- α-cristobalite SiO2(101) with 4.9 single Si-OH groups per nm², etch step (*O)3Si(OH) + HF(g) + NH3(g) → (*O)2SiF(OH) + *OH + NH3(g) (HF breaking the Si-O back bond, with NH3 as the proton's relay), 1.63 nm² cell: rev-vdW-DF2//r²SCAN+rVV10 (remark: r2SCAN+rVV10 missed its lab check on barriers; a barrierless path may exist; a higher saddle may lie on the way; other bonds change too; the saddle covers only a later part of the step) activation barrier (from the adsorbed state) 1.29 eV